DFT results

DFT-PBEsol gives Ba$_4$Li$_3$AgP$_4$ (Imm2) (remark: without LO-TO splitting) a maximum zone-center phonon frequency (no LO-TO splitting) of 377 cm-1.